Calculated properties

At the LC-ωPBE-D3(BJ)/SMD//B3LYP-D4 with no outer waters and a literature proton hydration energy level, the aqueous equilibrium [TaF2(OH)4]⁻ ⇌ [TaOF2(OH)3]²⁻ + H⁺ (remark: the same calculation in ωB97M-V/SMD missed its lab check; the method's mean absolute error on like measurements is 4.1 log units) shows a pK_a at 25 °C of 12.9.
According to PBE0-D3(BJ)/SMD//B3LYP-D4 with no outer waters and a literature proton hydration energy, the formation of neutral [Co(NO₃)(OH)(H₂O)₄] and H⁺ from the [Co(NO₃)(H₂O)₅]⁺ cation in water (ligand, in any protonation state: nitrate) (remark: the same calculation in ωB97M-V/SMD missed its lab check; the method's mean absolute error on like measurements is 4.1 log units) has a pK_a at 25 °C of 11.8.